Simulation summary

| Crystal | Symmetry | Functional | Result |
|---|---|---|---|
| Zr2TaMo3 | R-3m | r2SCAN | magnitude of the Ta quadrupole coupling constant 445 MHz; position of the highest-frequency peak in the tantalum NQR spectrum 95.4 MHz; main component Vzz of the EFG tensor at Mo 1.85 ×10²¹ V/m²; asymmetry parameter of the electric field gradient at Mo 0.25; magnitude of the Mo quadrupole coupling constant 0.985 MHz; position of the highest-frequency peak in the molybdenum NQR spectrum 0.292 MHz |
| LaRu2CP | Cmcm, #63 | r2SCAN | magnitude of the Ru quadrupole coupling constant 49.3 MHz; position of the highest-frequency peak in the ruthenium NQR spectrum 13.5 MHz; main component Vzz of the EFG tensor at C -2.83 ×10²¹ V/m²; asymmetry parameter of the electric field gradient at C 0.34; main component Vzz of the EFG tensor at P -0.83 ×10²¹ V/m²; asymmetry parameter of the electric field gradient at P 0.35 |
| Ca2Ir2Cu | Immm | r2SCAN | magnitude of the Cu quadrupole coupling constant 24.7 MHz; position of the highest-frequency peak in the copper NQR spectrum 12.7 MHz |
| CaNiCuGe2 | I-4m2, #119 | r2SCAN | magnitude of the Ni quadrupole coupling constant 1.11 MHz; position of the highest-frequency peak in the nickel NQR spectrum 0.554 MHz; main component Vzz of the EFG tensor at Cu 0.99 ×10²¹ V/m²; asymmetry parameter of the electric field gradient at Cu 0.00; magnitude of the Cu quadrupole coupling constant 5.29 MHz; position of the highest-frequency peak in the copper NQR spectrum 2.64 MHz |
| TiOBr | Pmmn, #59 | r2SCAN+U+rVV10 | magnitude of the O quadrupole coupling constant 1.18 MHz; position of the highest-frequency peak in the oxygen NQR spectrum 0.342 MHz; main component Vzz of the EFG tensor at Br -9.69 ×10²¹ V/m²; asymmetry parameter of the electric field gradient at Br 0.20; magnitude of the Br quadrupole coupling constant 72.3 MHz; position of the highest-frequency peak in the bromine NQR spectrum 36.4 MHz |
| InSbO4 | P21/c | r2SCAN | magnitude of the Sb quadrupole coupling constant 86.9 MHz; position of the highest-frequency peak in the antimony NQR spectrum 25.5 MHz |
| Chevrel LiMo6Se8 | - | r2SCAN | magnitude of the Mo quadrupole coupling constant 1.51 MHz; position of the highest-frequency peak in the molybdenum NQR spectrum 0.446 MHz |
| HfZr5Ti2 | Immm, #71 | r2SCAN | magnitude of the Ti quadrupole coupling constant 6.83 MHz; position of the highest-frequency peak in the titanium NQR spectrum 1.45 MHz |
| CoNi2Pt | I4/mmm, #139 | r2SCAN | magnitude of the Ni quadrupole coupling constant 9.50 MHz; position of the highest-frequency peak in the nickel NQR spectrum 4.75 MHz |
| Sc2Co2Ge2C | C2/m, #12 | r2SCAN | magnitude of the Co quadrupole coupling constant 25.8 MHz; position of the highest-frequency peak in the cobalt NQR spectrum 5.44 MHz; main component Vzz of the EFG tensor at Ge 8.88 ×10²¹ V/m²; asymmetry parameter of the electric field gradient at Ge 0.11; magnitude of the Ge quadrupole coupling constant 42.1 MHz; position of the highest-frequency peak in the germanium NQR spectrum 7.01 MHz |
| HfTi2Mn9 | C2/m, #12 | r2SCAN | magnitude of the Ti quadrupole coupling constant 6.94 MHz; position of the highest-frequency peak in the titanium NQR spectrum 1.46 MHz |
| Ca2Au3Ga4Ge | P-4m2, #115 | r2SCAN | magnitude of the Ge quadrupole coupling constant 47.2 MHz; position of the highest-frequency peak in the germanium NQR spectrum 7.86 MHz |
| C14H13NOS | P21, #4 | r2SCAN+rVV10 | magnitude of the N quadrupole coupling constant 3.38 MHz; position of the highest-frequency peak in the nitrogen NQR spectrum 2.74 MHz; main component Vzz of the EFG tensor at S -28.3 ×10²¹ V/m²; asymmetry parameter of the electric field gradient at S 0.68; magnitude of the S quadrupole coupling constant 47.4 MHz; position of the highest-frequency peak in the sulfur NQR spectrum 25.5 MHz |
| La2Cr2C3 | C2/m, #12 | r2SCAN | magnitude of the Cr quadrupole coupling constant 16.4 MHz; position of the highest-frequency peak in the chromium NQR spectrum 8.95 MHz |
| C16H18Cl2N2OZn | P-1, #2 | r2SCAN+rVV10 | magnitude of the O quadrupole coupling constant 10.3 MHz; position of the highest-frequency peak in the oxygen NQR spectrum 2.93 MHz |
| NbVSb4 | Cm, #8 | r2SCAN | magnitude of the V quadrupole coupling constant 4.77 MHz; position of the highest-frequency peak in the vanadium NQR spectrum 1.02 MHz |
| HfCoRh4Zn2 | P4/mmm | r2SCAN | magnitude of the Co quadrupole coupling constant 40.2 MHz; position of the highest-frequency peak in the cobalt NQR spectrum 8.61 MHz; main component Vzz of the EFG tensor at Rh 1.04 ×10²¹ V/m²; asymmetry parameter of the electric field gradient at Rh 0.87 |
| LaMg2Ga2 | P4/mmm, #123 | r2SCAN | magnitude of the Mg quadrupole coupling constant 4.71 MHz; position of the highest-frequency peak in the magnesium NQR spectrum 1.40 MHz; main component Vzz of the EFG tensor at Ga 2.33 ×10²¹ V/m²; asymmetry parameter of the electric field gradient at Ga 0.00; magnitude of the Ga quadrupole coupling constant 9.64 MHz; position of the highest-frequency peak in the gallium NQR spectrum 4.82 MHz |
| LaNCl3 | P-1, #2 | r2SCAN+rVV10 | magnitude of the N quadrupole coupling constant 5.69 MHz; position of the highest-frequency peak in the nitrogen NQR spectrum 4.29 MHz |
| TiVMn2 | P4/mmm | r2SCAN | magnitude of the V quadrupole coupling constant 0.673 MHz; position of the highest-frequency peak in the vanadium NQR spectrum 0.144 MHz; main component Vzz of the EFG tensor at Mn 0.32 ×10²¹ V/m²; asymmetry parameter of the electric field gradient at Mn 0.77; magnitude of the Mn quadrupole coupling constant 2.55 MHz; position of the highest-frequency peak in the manganese NQR spectrum 0.702 MHz |
| Sc2MgO | R-3m | r2SCAN | magnitude of the Mg quadrupole coupling constant 9.72 MHz; position of the highest-frequency peak in the magnesium NQR spectrum 2.92 MHz; main component Vzz of the EFG tensor at O -1.28 ×10²¹ V/m²; asymmetry parameter of the electric field gradient at O 0.00; magnitude of the O quadrupole coupling constant 0.793 MHz; position of the highest-frequency peak in the oxygen NQR spectrum 0.238 MHz |
| Li3Ce3HfS8 | R-3m | r2SCAN | magnitude of the Hf quadrupole coupling constant 3.96 MHz; position of the highest-frequency peak in the hafnium NQR spectrum 0.848 MHz |
| IBr3Cl2 | C2/c, #15 | r2SCAN+rVV10 | magnitude of the Cl quadrupole coupling constant 39.1 MHz; position of the highest-frequency peak in the chlorine NQR spectrum 22.1 MHz |
| HfZr2Sb2 | P4/mbm, #127 | r2SCAN | magnitude of the Zr quadrupole coupling constant 15.3 MHz; position of the highest-frequency peak in the zirconium NQR spectrum 4.14 MHz; main component Vzz of the EFG tensor at Sb 6.27 ×10²¹ V/m²; asymmetry parameter of the electric field gradient at Sb 0.31; magnitude of the Sb quadrupole coupling constant 82.4 MHz; position of the highest-frequency peak in the antimony NQR spectrum 24.3 MHz |